Q: What does rev-vdW-DF2//r2SCAN+rVV10 give for the etch step F2(g) → F (on a further Ge) + F (on its neighbour Si and the site's own Ge), with the surface's Si-Ge (the named bond) parted (the first reaction of F2 near the Ge-Si back bond of (*Si)2(*SiF)GeF) on Si0.5Ge0.5(100) 2×1 with a single F bonded to each dimer atom (at a site where one Si atom starts bonded to Si at 2.35, Ge at 2.39, Ge at 2.40, Ge at 2.40 Å, 1.22 nm² cell) (remark: r2SCAN+rVV10 missed its lab check on barriers; another bond may react more easily; one random arrangement of the alloy)?
A: The reaction barrier with respect to the adsorbed reactant is 0.02 eV, the relative energy of the transition state, with the separated reactants as zero is -0.17 eV, the reverse barrier is 4.69 eV and the effective activation energy E_a,eff (largest uphill climb from any state to a later one) is 0.02 eV.